DFT results

## monoclinic In8Sb2AsP3 (Pm)
PBEsol results
lowest optical phonon at the zone centre (negative if imaginary): 37.89 cm⁻¹

## Ca2LuRuO6 (C2/m)
SevenNet-0 (machine-learned potential) results
lowest optical phonon at the zone centre (negative if imaginary): 63.06 cm⁻¹

## monoclinic Na2HfCl4Br2 (C2/m)
PET-OMat-S (machine-learned potential) results
lowest optical phonon at the zone centre (negative if imaginary): -30.79 cm⁻¹

## tetragonal Au2NiIn (I4/mmm)
SevenNet-l3i5 (machine-learned potential) results
lowest optical phonon at the zone centre (negative if imaginary): 48.50 cm⁻¹

## monoclinic Ca2GaTe4 (P2_1/m)
PET-OMAD-S (machine-learned potential) results
lowest optical phonon at the zone centre (negative if imaginary): 20.52 cm⁻¹

## Ba2Ir2Al7Tl (P2/m)
PBEsol results
lowest optical phonon at the zone centre (negative if imaginary): 31.53 cm⁻¹

## orthorhombic magnesium metagermanate (MgGeO3) (Pbca), -1.5% biaxial strain in the (001) plane
rigid-ion Morse (force field) results
lowest optical phonon at the zone centre (negative if imaginary): 47.17 cm⁻¹

## Sr3CuTiO6 (C2/c)
PET-OMat-S (machine-learned potential) results
lowest optical phonon at the zone centre (negative if imaginary): 87.41 cm⁻¹

## rhombohedral Mn2Fe3Co3 (R-3m)
PET-OMat-S (machine-learned potential) results
lowest optical phonon at the zone centre (negative if imaginary): 62.48 cm⁻¹

## trigonal Pt2Ga2Sn (P-3m1)
PET-OMat-S (machine-learned potential) results
lowest optical phonon at the zone centre (negative if imaginary): 66.92 cm⁻¹

## KAlTe2 (Cccm)
SevenNet-l3i5+D3(BJ) (machine-learned potential) results
lowest optical phonon at the zone centre (negative if imaginary): 45.02 cm⁻¹

## triclinic C22H18O2 (P-1), at 2 GPa
rVV10 results
lowest optical phonon at the zone centre (negative if imaginary): 55.39 cm⁻¹